Simulation summary

[harmonic transition-state theory on rev-vdW-DF2] the reaction H2O* → OH* + H* on Mo(110) precovered with 1.7 C6H6 per nm², 1.75 nm² cell (remark: this method missed its lab check on clean surfaces' barriers; any barrier to entering the layer is left out): log10 of the reactive sticking coefficient at 300 °C, neglecting site blocking by the layer = -0.2